{"compound": "C18H20Cd2N10O12", "space_group": "P-1", "method": "r2SCAN+rVV10", "n-type DOS effective mass [m_0]": 19, "Nc at 300 K [cm^-3]": 2.1e+21, "energy separation to the next conduction band [eV]": 0.03, "hole mass [m_0]": 5.8, "DOS effective mass m*_DOS (holes) [m_0]": 7.8, "effective DOS Nv (T = 300 K) [cm^-3]": 5.5e+20}
{"compound": "MgBeSn2As4", "space_group": "I-4", "method": "r2SCAN+rVV10", "n-type DOS effective mass [m_0]": 0.32, "Nc at 300 K [cm^-3]": 4.6e+18, "energy separation to the next conduction band [eV]": 0.42, "hole mass [m_0]": 0.40, "DOS effective mass m*_DOS (holes) [m_0]": 1.0, "effective DOS Nv (T = 300 K) [cm^-3]": 2.6e+19}